Simulation summary

MnZr3 in Cmmm, at the lattice parameters of Ti3Mn | GGA-PBE | DOS within ~0.2 eV of EF: 1.077 states/eV per atom | average Fermi velocity: 3.503 10⁵ m/s
MoWNbS6 in Cm, under biaxial strain of +2% in the (100) plane, other dimensions fixed | GFN1-xTB (tight binding) | DOS within ~0.2 eV of EF: 0.663 states/eV per atom
SnTaSr2O6 in P4/mmm, at the lattice parameters of Ba2TaSnO6 | GGA-PBE | DOS within ~0.2 eV of EF: 0.094 states/eV per atom
MoTiS2Se2 in P3m1 | optB88-vdW | DOS within ~0.2 eV of EF: 0.326 states/eV per atom
Al4Ir2Ru2Mo in P3m1, -1.5% [0001] uniaxial strain | r²SCAN | DOS within ~0.2 eV of EF: 0.731 states/eV per atom
nickel diantimonide (NiSb2) in Pnnm, -1.6% (010) biaxial strain | r2SCAN+rVV10 | DOS within ~0.2 eV of EF: 0.385 states/eV per atom
PbSi3C2Ge2 in P3m1, pressurized to 15 GPa | GFN1-xTB (tight binding) | DOS within ~0.2 eV of EF: 0.209 states/eV per atom
SnHfS4 in Cmmm, +1.5% (001) biaxial strain | GGA-PBEsol | DOS within ~0.2 eV of EF: 0.061 states/eV per atom | total energy per atom referenced to zero strain: 3.696 meV per atom | average in-plane stress (tensile positive): 1.814 GPa